Within r²SCAN+rVV10+SOC, MoTa$_8$ (110) (I4/mmm) (13.9 Å thick) is found to have a work function of 4.93 eV.

The (010) surface of Ca2GaGeAs (P21/m) (8.3 Å film) was studied in HSE06, where its ionization energy equals 3.89 eV.

As measured, bulk TaTi3 (phase not stated) has a band gap of 0 eV (a metal, no gap). TaTi$_3$ (100) (Imm2) (7.0 Å thick) was studied in SOGGA, where its calculated band gap equals 0.00 eV.

Within PBEsol, Ni$_4$Pt$_3$Co (C2) (remark: doubtful: it relaxed to a cell whose proportions differ from the given one's by over 8%) is found to have a net magnetic moment of 0.70 μB/atom.